clean monoclinic HfO₂(001) surface, N atom (bonded to 2 C and Hf, and to Hf of the surface; one of 2 alike) of intact adsorbed Hf(NMe2)4, adsorption density 0.95 nm⁻² | PBEsol ΔSCF on r²SCAN+rVV10 geometries (remark: not checked against measurements; the surface is metastable, as it has a lower form; partly dissociated, with a bond stretched by over 18%; includes a rearrangement of the slab) | N 1s binding energy minus that of N bonded to 2 C and one Hf in Hf(NMe2)4 gas: 0.25 eV
amorphous multicomponent oxide with In, Ga and Zn cations in a mole ratio of 1:1:2, Zn atom (bonded to 5 O; 3.22 Å from the defect) at an O vacancy holding one H (charge +1; as H on metal; the missing O was bonded to 2 Ga and 1 Zn; nearest metals Ga at 1.8 Å, Zn at 2.2 Å, Ga at 2.9 Å, Zn at 3.1 Å and Zn at 3.2 Å) | DFT-r2SCAN (remark: such values missed their lab check; a learned potential made the glass; includes a lasting rearrangement of the glass) | ⁶⁷Zn quadrupole coupling constant (C_Q): -27.7 MHz | quadrupolar asymmetry: 0.89